Q: What does r²SCAN+rVV10 give for SnCaSe2 [R-3m]?
A: The modulus of rigidity (G) is 32 GPa and the elastic modulus is 79 GPa.

Task: estimate the DFT-r2SCAN result for Mn6Li5O12 [P1].
Answer: average volume per atom 9 Å^3/atom

Task: estimate the G₀W₀@r²SCAN, before the exciton result for B1 MgO.
Answer: calculated G0W0 band gap without excitonic effects 8.20 eV

Task: estimate the DFT-r2SCAN result for Pd5La [P6/mmm].
Answer: formation enthalpy -0.6 eV per atom

Q: What does DFT-HSE06 give for monoclinic TaLaO4?
A: The net magnetic moment μ is 0.0 μ_B/atom.

Q: What does DFT-r2SCAN give for SnCa17Sr9O27 [R3m]?
A: The mass density is 4.15 g cm⁻³, the E_hull (compound itself excluded from the hull) is 57 meV per atom and the cohesive energy is 5.46 eV per atom.

Q: What does r²SCAN+rVV10 give for TlLa(CO3)2 [C2/c]?
A: The B_0 is 57 GPa.

Task: estimate the DFT-r2SCAN result for SnRh2As [P21/c].
Answer: average volume per atom 17 Å^3/atom

Task: estimate the DFT-HSE06 result for KSbTeO6 [Imma].
Answer: formation enthalpy -1.4 eV per atom

Q: What does DFT-r2SCAN give for FeSr4O6 [C2/c]?
A: The formation enthalpy is -2.6 eV per atom.

Q: What does DFT-r2SCAN give for SrBa4O5 [I4/m]?
A: The net magnetic moment μ is 0.0 μ_B/atom.

Task: estimate the r²SCAN+rVV10 result for TiSr3O5 [I4/mcm].
Answer: formation enthalpy -3.3 eV per atom